clean (100) surface of germanium with p(2×2) ordering of buckled dimers, Al atom (in CH3Al; bonded to C, and to 3 Ge of the surface) of the adsorbed product of the step AlMe2* → AlMe* + Me* (earlier: AlMe3 monomer dissociates at its bond to Me), coverage = 0.78/nm2; r2SCAN+rVV10 (remark: the product may have lower forms); bond distance R(Al–C) 1.95 Å; minimum Al–Ge bond distance to the substrate 2.48 Å; distance from Al to the farthest surface Ge atom bonded to it 2.80 Å; height above the topmost non-hydrogen atom of the adsorbate-free surface 0.9 Å